Calculated properties

Cd2GeTe4 (space group I-4); r²SCAN with independent particles and HSE06's gap; spread of the absorption onset energy E_onset between polarisations: 0.20 eV; electronic contribution to the relative permittivity at the independent-particle level: 9.71; theoretical maximum solar cell efficiency for a film 500 nm thick: 29.6 %; abs. coeff. (589 nm): 9.84 per μm
Sr(IO3)2·H2O (space group P2_1/c, monoclinic), gap: own, wavelength: 589, thickness: 500; r²SCAN with independent particles and r²SCAN0's gap; spread of the absorption onset energy E_onset between polarisations: 0.14 eV; abs. coeff. (589 nm): 0.00 per μm; theoretical maximum solar cell efficiency for a film 500 nm thick: 0.0 %; electronic contribution to the relative permittivity at the independent-particle level: 3.08; V_d: 47.7
BaGeS3 (space group P2_1/c, monoclinic), gap: HSE06, wavelength: 589, thickness: 500; r²SCAN with independent particles and HSE06's gap; spread of the absorption onset energy E_onset between polarisations: 0.06 eV; abs. coeff. (589 nm): 0.00 per μm; theoretical maximum solar cell efficiency for a film 500 nm thick: 0.4 %; electronic contribution to the relative permittivity at the independent-particle level: 4.87; V_d: 17.0
Cu2ZnSiTe3S (space group Cm, monoclinic); r²SCAN with independent particles and HSE06's gap; spread of the absorption onset energy E_onset between polarisations: 0.27 eV; electronic contribution to the relative permittivity at the independent-particle level: 9.06; theoretical maximum solar cell efficiency for a film 30 nm thick: 8.1 %; abs. coeff. (589 nm): 7.56 per μm
CuPt-ordered GaAlAs2 (space group R3m); r²SCAN with independent particles and HSE06's gap; spread of the absorption onset energy E_onset between polarisations: 0.08 eV; electronic contribution to the relative permittivity at the independent-particle level: 9.21; theoretical maximum solar cell efficiency for a film 500 nm thick: 25.4 %; abs. coeff. (589 nm): 2.73 per μm
chalcopyrite-type zinc germanium phosphide; r²SCAN with independent particles and HSE06's gap; spread of the absorption onset energy E_onset between polarisations: 0.08 eV; electronic contribution to the relative permittivity at the independent-particle level: 9.93; theoretical maximum solar cell efficiency for a film 500 nm thick: 10.3 %; abs. coeff. (589 nm): 0.00 per μm; vs observed: electronic permittivity = 10.07 (chalcopyrite)
Sb3AsS6 (space group Pmc2_1, orthorhombic); r²SCAN with independent particles and HSE06's gap; spread of the absorption onset energy E_onset between polarisations: 0.11 eV; electronic contribution to the relative permittivity at the independent-particle level: 13.09; theoretical maximum solar cell efficiency for a film 500 nm thick: 27.3 %; abs. coeff. (589 nm): 12.72 per μm
BaSi6ON8 (space group Imm2, orthorhombic), gap: HSE06, wavelength: 589, thickness: 500; r²SCAN with independent particles and HSE06's gap; spread of the absorption onset energy E_onset between polarisations: 0.39 eV; abs. coeff. (589 nm): 0.00 per μm; theoretical maximum solar cell efficiency for a film 500 nm thick: 0.0 %; electronic contribution to the relative permittivity at the independent-particle level: 3.79; V_d: 45.8
Mg2HgCdS4 (space group I-42m, tetragonal); r²SCAN+rVV10 with independent particles and HSE06's gap; spread of the absorption onset energy E_onset between polarisations: 0.21 eV; electronic contribution to the relative permittivity at the independent-particle level: 4.96; theoretical maximum solar cell efficiency for a film 500 nm thick: 9.4 %; abs. coeff. (589 nm): 0.00 per μm
ScV2O6 (space group Cm, monoclinic); r²SCAN+U with independent particles and r²SCAN+U's gap; spread of the absorption onset energy E_onset between polarisations: 0.16 eV; electronic contribution to the relative permittivity at the independent-particle level: 6.45; abs. coeff. (589 nm): 1.45 per μm; theoretical maximum solar cell efficiency for a film 30 nm thick: 4.1 %
Tl2CdGeTe4 (space group I-42m, tetragonal), gap: HSE06, wavelength: 589, thickness: 500; r²SCAN with independent particles and HSE06's gap; spread of the absorption onset energy E_onset between polarisations: 0.29 eV; abs. coeff. (589 nm): 15.38 per μm; theoretical maximum solar cell efficiency for a film 500 nm thick: 20.3 %; electronic contribution to the relative permittivity at the independent-particle level: 10.75
stannite-type Cu2CdSiTe4, gap: own, wavelength: 589, thickness: 500; r²SCAN with independent particles and HSEsol's gap; spread of the absorption onset energy E_onset between polarisations: 0.02 eV; abs. coeff. (589 nm): 9.54 per μm; theoretical maximum solar cell efficiency for a film 500 nm thick: 30.8 %; electronic contribution to the relative permittivity at the independent-particle level: 9.58
AgPtPS2 (space group Cmc2_1, orthorhombic); r²SCAN with independent particles and HSE06's gap; spread of the absorption onset energy E_onset between polarisations: 0.27 eV; electronic contribution to the relative permittivity at the independent-particle level: 12.90; theoretical maximum solar cell efficiency for a film 500 nm thick: 18.8 %; abs. coeff. (589 nm): 27.18 per μm
CdBe4Te5 (space group I-4), gap: HSE06, wavelength: 589, thickness: 500; r²SCAN with independent particles and HSE06's gap; spread of the absorption onset energy E_onset between polarisations: 0.03 eV; abs. coeff. (589 nm): 0.00 per μm; theoretical maximum solar cell efficiency for a film 500 nm thick: 1.3 %; electronic contribution to the relative permittivity at the independent-particle level: 7.04; V_d: 13.0
Nd3Cu3Sb4 (space group I-43d), gap: HSE06, wavelength: 589, thickness: 500; r²SCAN with independent particles and HSE06's gap; spread of the absorption onset energy E_onset between polarisations: 0.00 eV; abs. coeff. (589 nm): 60.33 per μm; theoretical maximum solar cell efficiency for a film 500 nm thick: 10.4 %; electronic contribution to the relative permittivity at the independent-particle level: 21.93
CuBS2 (space group I-42d, tetragonal); r²SCAN with independent particles and HSE06's gap; spread of the absorption onset energy E_onset between polarisations: 0.25 eV; electronic contribution to the relative permittivity at the independent-particle level: 7.11